DFT results

alpha-sodium aluminate (space group R-3m, rhombohedral); r2SCAN; hole mass (in the ab plane) 4.2 m_e; hole mass (along c) 2.0 m_e